Simulation summary

Au₃Ti₄Zr₂N₃ [C2/c]; r2SCAN; number of 4d electrons per zirconium atom in filled states 2.8; occupied Zr 4d band center relative to the Fermi level -2.83 eV; number of 3d electrons per titanium atom in filled states 2.7; occupied Ti 3d band center relative to the Fermi level -2.53 eV; number of 5d electrons per gold atom in filled states 9.6; occupied Au 5d band center relative to the Fermi level -4.99 eV
Ga₂ZnNb [I-4m2]; r2SCAN; number of 4d electrons per niobium atom in filled states 4.7; occupied Nb 4d band center relative to the Fermi level -2.01 eV; number of 3d electrons per zinc atom in filled states 9.9; occupied Zn 3d band center relative to the Fermi level -7.22 eV; number of 4s electrons per gallium atom in filled states 1.1; occupied Ga 4s band center relative to the Fermi level -6.35 eV
CaBa₃Sb₂O₉ [P-3m1]; r2SCAN; number of 2p electrons per oxygen atom in filled states 5.2; normalized first moment of the occupied O 2p projected density of states about the VBM -1.75 eV
Tc₂CaO₈ [P-3m1]; r²SCAN+rVV10; number of 4d electrons per technetium atom in filled states 4.2; normalized first moment of the occupied Tc 4d projected density of states about the VBM -4.09 eV; number of 2p electrons per oxygen atom in filled states 4.7; normalized first moment of the occupied O 2p projected density of states about the VBM -1.68 eV
LaScNi2Si4 [Amm2]; r2SCAN; number of 5d electrons per lanthanum atom in filled states 2.5; occupied La 5d band center relative to the Fermi level -3.00 eV; number of 4f electrons per lanthanum atom in filled states 0.2; occupied La 4f band center relative to the Fermi level -2.00 eV; number of 3d electrons per scandium atom in filled states 1.9; occupied Sc 3d band center relative to the Fermi level -2.11 eV
Fe₄O₂₁As₃ [Cmm2]; r²SCAN+U; number of 2p electrons per oxygen atom in filled states 4.6; normalized first moment of the occupied O 2p projected density of states about the VBM -3.06 eV
SrRh4B4 [P42/n]; r2SCAN; number of 4d electrons per rhodium atom in filled states 8.2; occupied Rh 4d band center relative to the Fermi level -3.43 eV; number of 2p electrons per boron atom in filled states 2.4; occupied B 2p band center relative to the Fermi level -4.37 eV
VPdCu [P4/nmm]; r2SCAN; number of 3d electrons per vanadium atom in filled states 3.9; occupied V 3d band center relative to the Fermi level -1.94 eV; number of 4d electrons per palladium atom in filled states 9.3; occupied Pd 4d band center relative to the Fermi level -3.72 eV; number of 3d electrons per copper atom in filled states 9.8; occupied Cu 3d band center relative to the Fermi level -2.66 eV
ErTeI [Pmmn]; r²SCAN+rVV10; number of 5d electrons per erbium atom in filled states 1.9; number of 5s electrons per tellurium atom in filled states 1.7; normalized first moment of the occupied Te 5s projected density of states about the VBM -10.35 eV; number of 5p electrons per tellurium atom in filled states 4.6; normalized first moment of the occupied Te 5p projected density of states about the VBM -1.86 eV; number of 5p electrons per iodine atom in filled states 5.3
Ti5AlSn3 [P63/mcm]; r2SCAN; number of 3d electrons per titanium atom in filled states 3.0; occupied Ti 3d band center relative to the Fermi level -1.46 eV; number of 3p electrons per aluminum atom in filled states 2.3; occupied Al 3p band center relative to the Fermi level -3.24 eV; number of 5s electrons per tin atom in filled states 1.4; occupied Sn 5s band center relative to the Fermi level -7.94 eV
IrCo [I4₁/amd]; r2SCAN; number of 3d electrons per cobalt atom in filled states 7.7; occupied Co 3d band center relative to the Fermi level -2.64 eV; number of 5d electrons per iridium atom in filled states 7.9; occupied Ir 5d band center relative to the Fermi level -3.83 eV
Rh₂AgF₁₂ [P-1]; r²SCAN+rVV10; number of 4d electrons per silver atom in filled states 9.3; occupied Ag 4d band center relative to the Fermi level -2.48 eV; number of 4d electrons per rhodium atom in filled states 6.3; occupied Rh 4d band center relative to the Fermi level -4.84 eV; number of 2p electrons per fluorine atom in filled states 5.4; occupied F 2p band center relative to the Fermi level -3.67 eV
Cu₂RhMg₃ [P4/mmm]; r2SCAN; number of 4d electrons per rhodium atom in filled states 8.9; occupied Rh 4d band center relative to the Fermi level -2.05 eV; number of 3d electrons per copper atom in filled states 9.9; occupied Cu 3d band center relative to the Fermi level -3.13 eV
C18H15BrO3 [P21]; r²SCAN+rVV10; number of 4p electrons per bromine atom in filled states 5.0; normalized first moment of the occupied Br 4p projected density of states about the VBM -2.49 eV
Cu₂BaGeS₄ [P3₁21]; r2SCAN; number of 4p electrons per germanium atom in filled states 2.2; number of 3p electrons per sulfur atom in filled states 4.9; normalized first moment of the occupied S 3p projected density of states about the VBM -3.57 eV
ThIr2Zn2 [P4/mmm]; r2SCAN; number of 6d electrons per thorium atom in filled states 2.8; occupied Th 6d band center relative to the Fermi level -3.26 eV; number of 5f electrons per thorium atom in filled states 0.6; occupied Th 5f band center relative to the Fermi level -2.32 eV; number of 5d electrons per iridium atom in filled states 8.2; occupied Ir 5d band center relative to the Fermi level -2.86 eV